Computed values

Crystal  System  Functional  Remark  Result
Pt at the Mo/TiN coincidence phase boundary, (110) plane of Mo against the Ti-terminated (111) plane of TiN  one solute atom per 0.98 nm², matched at 14:13 surface cells, rotated by 0.8°, TiN strained by 0.2% and -2.7%  DFT (PBEsol)  not checked against measurements; an idealized interface, with no sites tried inside the TiN  minimum segregation energy over all sites, relative to a substitutional site in bulk Mo (negative if bound) -0.97 eV
yttrium at the Σ17 (530)[001] symmetric tilt boundary of bcc Mo  substituting on the most compressed Mo site, one solute atom per 0.87 nm²  r2SCAN meta-GGA  this method missed its lab check  segregation energy relative to a substitutional site in bulk Mo (negative = favorable segregation) 0.14 eV